With r2SCAN+rVV10, we obtain for beta-MgCl$_2$ (P$\bar{3}$m1) a linear pressure coefficient of E$_g$ of -2.9 meV/GPa, a calculated volumetric deformation potential of the energy gap of 0.06 eV, a calculated dE_g^dir/d ln V of 0.06 eV and a bulk modulus of 19.4 GPa.
Calculations on CeFr$_2$F$_6$ (P$\bar{3}$m1) with r2SCAN+U yield a cerium 5d occupation number per atom of 1.2, an occupied Ce 5d band center relative to the valence band maximum of -1.73 eV, a cerium 4f occupation number per atom of 0.8, an occupied Ce 4f band center relative to the valence band maximum of -0.64 eV, a fluorine 2p occupation number per atom of 5.5 and an occupied F 2p band center relative to the valence band maximum of -0.83 eV.
With HSE06, we obtain for C19H15NO5 (P-1) a calculated band gap of 4.0 eV.
Calculations on Y6RhAu5 (Immm) with r2SCAN yield a N_4d(E$_F$) of Y in states/(eV·Y atom) of 0.68, a N_4d(E$_F$) of Rh in states/(eV·Rh atom) of 0.40 and a N_5d(E$_F$) of Au in states/(eV·Au atom) of 0.095.